Simulation summary

According to r2SCAN with HSE06 band edges, a N dopant on an O site (N_{O}) in rhombohedral YOF (remark: the host's gap may be too narrow; this method missed its lab check) has a (0/-) level relative to the valence band maximum of 2.50 eV and a (0/-) level's depth below the conduction band minimum of 4.13 eV.